Crystal; Space group; Method; Result
CrF6HgTl; P312, trigonal; r2SCAN+U; "electron effective mass for density of states calculations 1.0 m_0; effective density of states in the conduction band at 300 K 2.6e+19 per cm³; energy separation to the next conduction band of the same spin 0.28 eV; hole mass 9.7 m_0; density of states effective mass of holes 10 m_0; effective DOS Nv (T = 300 K) 7.9e+20 per cm³"
FrNbS4Tl2; I-42m, tetragonal; r2SCAN+rVV10; "electron effective mass for density of states calculations 3.9 m_0; effective density of states in the conduction band at 300 K 1.9e+20 per cm³; energy of the next conduction band above the lowest one 0.00 eV; hole mass 0.83 m_0; density of states effective mass of holes 1.7 m_0; effective DOS Nv (T = 300 K) 5.5e+19 per cm³"
AlCuS4Sn; Imma, orthorhombic; r2SCAN; "electron effective mass for density of states calculations 1.1 m_0; effective density of states in the conduction band at 300 K 2.7e+19 per cm³; energy of the next conduction band above the lowest one 0.00 eV; hole mass 0.97 m_0; density of states effective mass of holes 6.0 m_0; effective DOS Nv (T = 300 K) 3.7e+20 per cm³"
AuCdRbS2; Pcca, orthorhombic; r2SCAN+rVV10; "electron effective mass for density of states calculations 0.65 m_0; effective density of states in the conduction band at 300 K 1.3e+19 per cm³; energy of the next conduction band above the lowest one 0.12 eV; hole mass 0.94 m_0; density of states effective mass of holes 1.0 m_0; effective DOS Nv (T = 300 K) 2.6e+19 per cm³"
RbErZnTe3; Cmcm; r2SCAN+rVV10; "electron effective mass for density of states calculations 0.86 m_0; effective density of states in the conduction band at 300 K 2e+19 per cm³; energy of the next conduction band above the lowest one 0.29 eV; hole mass 0.43 m_0; density of states effective mass of holes 0.70 m_0; effective DOS Nv (T = 300 K) 1.5e+19 per cm³"
C17H16INO2; P21, monoclinic; r2SCAN+rVV10; "electron effective mass for density of states calculations 6.5 m_0; effective density of states in the conduction band at 300 K 4.2e+20 per cm³; energy of the next conduction band above the lowest one 0.00 eV; hole mass 12 m_0; density of states effective mass of holes 8.1 m_0; effective DOS Nv (T = 300 K) 5.8e+20 per cm³"
AmCl5; P-1, triclinic; r2SCAN+rVV10; "electron effective mass for density of states calculations 1.8 m_0; effective density of states in the conduction band at 300 K 6.1e+19 per cm³; energy separation to the next conduction band of the same spin 1.81 eV; ΔE from CBM to opposite-spin CBM 1.78 eV; hole mass 2.2 m_0; density of states effective mass of holes 2.2 m_0"
AgBiSe2; R-3m; r2SCAN+rVV10; "electron effective mass for density of states calculations 1.2 m_0; effective density of states in the conduction band at 300 K 3.3e+19 per cm³; energy of the next conduction band above the lowest one 1.11 eV; hole mass 1.1 m_0; density of states effective mass of holes 7.9 m_0; effective DOS Nv (T = 300 K) 5.6e+20 per cm³"
Mg4SnS6; Cc; r2SCAN; "electron effective mass for density of states calculations 0.45 m_0; effective density of states in the conduction band at 300 K 7.6e+18 per cm³; energy of the next conduction band above the lowest one 0.75 eV; hole mass 1.4 m_0; density of states effective mass of holes 2.0 m_0; effective DOS Nv (T = 300 K) 6.9e+19 per cm³"
Ag2BiSbSe4; Imma; r2SCAN; "electron effective mass for density of states calculations 0.93 m_0; effective density of states in the conduction band at 300 K 2.2e+19 per cm³; energy of the next conduction band above the lowest one 0.00 eV; hole mass 0.38 m_0; density of states effective mass of holes 0.84 m_0; effective DOS Nv (T = 300 K) 1.9e+19 per cm³"
Br3ClOs; Cc, monoclinic; r2SCAN+rVV10; "electron effective mass for density of states calculations 9.2 m_0; effective density of states in the conduction band at 300 K 7e+20 per cm³; energy separation to the next conduction band of the same spin 0.08 eV; hole mass 4.8 m_0; density of states effective mass of holes 4.8 m_0; effective DOS Nv (T = 300 K) 2.7e+20 per cm³"
BaO7Si2Zr; P21/c, monoclinic; r2SCAN; "electron effective mass for density of states calculations 8.3 m_0; effective density of states in the conduction band at 300 K 6e+20 per cm³; energy of the next conduction band above the lowest one 0.00 eV; hole mass 6.7 m_0; density of states effective mass of holes 6.7 m_0; effective DOS Nv (T = 300 K) 4.3e+20 per cm³"
B6BrNa3O10; Pnma, orthorhombic; r2SCAN; "electron effective mass for density of states calculations 0.53 m_0; effective density of states in the conduction band at 300 K 9.8e+18 per cm³; energy of the next conduction band above the lowest one 0.73 eV; hole mass 37 m_0; density of states effective mass of holes 18 m_0; effective DOS Nv (T = 300 K) 1.8e+21 per cm³"
K2NaFeF6; Fm-3m; r2SCAN+U; "electron effective mass for density of states calculations 29 m_0; effective density of states in the conduction band at 300 K 3.8e+21 per cm³; energy separation to the next conduction band of the same spin 0.00 eV; hole mass 10 m_0; density of states effective mass of holes 11 m_0; effective DOS Nv (T = 300 K) 8.8e+20 per cm³"
O4TiV; P1, triclinic; r2SCAN+U; "electron effective mass for density of states calculations 3.4 m_0; effective density of states in the conduction band at 300 K 1.6e+20 per cm³; energy separation to the next conduction band of the same spin 0.46 eV; ΔE from CBM to opposite-spin CBM 0.48 eV; hole mass 7.7 m_0; density of states effective mass of holes 5.5 m_0"
C12H16AgClN4O6; P-421c, tetragonal; r2SCAN+rVV10; "electron effective mass for density of states calculations 13 m_0; effective density of states in the conduction band at 300 K 1.2e+21 per cm³; energy of the next conduction band above the lowest one 0.00 eV; hole mass 23 m_0; density of states effective mass of holes 15 m_0; effective DOS Nv (T = 300 K) 1.5e+21 per cm³"